Computed values

crystal & space group & system & functional & remark & result \\
\hline
α-cristobalite SiO$_2$(101) with 4.9 Q3 silanols (single Si-OH) per nm² & - & reaction O-WCl4* + AlHMe2 → O-WHCl3* + AlMe2Cl (ligand swap with a co-reactant; following O-H* + WCl5 → O-WCl4* + HCl; the grafted W is bonded to one O and one OH of the surface), 1.63 nm² cell & HSE06-D3(BJ)//r2SCAN+rVV10 with a ωB97M-V cluster correction & not checked against measurements & overall reaction energy, from separated reactants to separated products -0.84 eV; reaction energy ΔE, separated reactants → adsorbed products (before desorption) -1.98 eV; product desorption energy 1.14 eV \\
LiTaO3 & R3c & LiNbO3-type structure, in shear on (11-20) along [1-100], other stresses relaxed & HSE06 on r2SCAN geometries & the same calculation in r2SCAN missed its lab check; in r2SCAN an instability sets in before the peak & ideal shear strength (estimated at the r2SCAN peak strain) 11.1 GPa \\
AuAl$_2$ intermetallic & Fm$\bar{3}$m & chlorine trapped by the gold vacancy, Cl next to 8 Al & PBEsol on rescaled r2SCAN geometries & not checked against measurements; it has a very soft mode at the vacancy, so its vibrations are rough & Cl–vacancy binding energy (relative to interstitial Cl, positive for attraction, with r2SCAN ZPE correction) 2.56 eV \\
tetragonal GeO$_2$ & - & $\mathrm{Na_{i}}$ center & r2SCAN meta-GGA & - & net atomic charge of Na from Bader analysis, defect charge state +1 0.82 e \\